formula & space group & case & method & remark & electron effective mass [m_e] & measured \\
\hline
Sc2Al3BN6 & P3m1 & - & DFT-r2SCAN & - & 0.70 & - \\
BiCrO3 & R32 & - & DFT-r2SCAN & - & 1.29 & - \\
KLiZrN2 & P-4m2 & - & DFT-PBE & - & 0.61 & - \\
WMoS2Se2 & P3m1 & -3.6% biaxial strain in the (0001) plane, other dimensions held & GLLB-SC & - & 0.60 & - \\
SnO2 & P6222 & - & RPBE+D3 & - & 0.35 & SnO2 (P42/mnm): electron mass 0.3 m_e (density-of-states) \\
chalcopyrite CuGaS2 & I-42d & - & rSCAN & - & 0.16 & electron mass 0.13 m_e (phase-shift-difference) \\
BaPO3 & P21/c & - & DFT-PBE & doubtful & 1.57 & - \\
AuHO & Aem2 & -0.8% biaxial strain in the (100) plane & r2SCAN+D3(BJ) & - & 0.70 & - \\
niobium(III) nitride (NbN) & I4$_{1}$md & - & DFT-PBEsol & doubtful: the gap is so narrow that the bands may be inverted & 0.47 & - \\
MgZnSn$_{2}$O$_{6}$ & R3 & on the lattice of CdZnSn2O6 & PBE+D3 & - & 0.19 & - \\
Ta$_{3}$NbN$_{4}$O$_{4}$ & Cm & -3% biaxial strain in the (100) plane & DFT-PBEsol & doubtful & 0.65 & - \\
In$_{4}$N$_{3}$Cl$_{3}$ & - & isolated sheet & DFT-PBE & - & 0.13 & - \\
Al$_{2}$InGaSe$_{6}$ & R3 & - & DFT (LDA) & doubtful: the gap is so narrow that the bands may be inverted & 0.05 & - \\
CuPt-ordered GaAlAs$_{2}$ & R3m & +1.5% uniaxial strain along [0001] & DFT-PBEsol & - & 0.06 & - \\
Sc$_{2}$GaAl$_{2}$N$_{5}$ & R3m & - & DFT-PBEsol & - & 1.30 & - \\
Hf$_{2}$N$_{2}$S & P6$_{3}$/mmc & -4.5% biaxial strain in the (0001) plane, other dimensions held & RPBE & - & 0.40 & - \\
ScSnSe$_{2}$I & I$\bar{4}$m2 & - & DFT (LDA) & - & 0.18 & - \\
HgPNI$_{2}$ & Amm2 & at 2 GPa & optB88-vdW & doubtful: the k-points may have missed a band edge, or a crossing of bands & 0.73 & - \\
InAl5P6 & Pmm2 & - & DFT-r2SCAN & doubtful & 0.36 & - \\
Si$_{2}$CO$_{6}$ & C222 & at 5 GPa & DFT-PBEsol & - & 0.55 & - \\
aluminium orthophosphate (AlPO$_{4}$) & I$\bar{4}$ & -2.25% biaxial strain in the (001) plane & optB88-vdW & - & 0.55 & - \\
WSTe & R3m & at 4 GPa & vdW-DF-cx & - & 0.41 & - \\
SnLa$_{2}$TiO$_{6}$ & R$\bar{3}$ & - & mBJ & - & 1.32 & - \\
LiYSeTe & P3m1 & - & DFT-PBE & - & 0.55 & - \\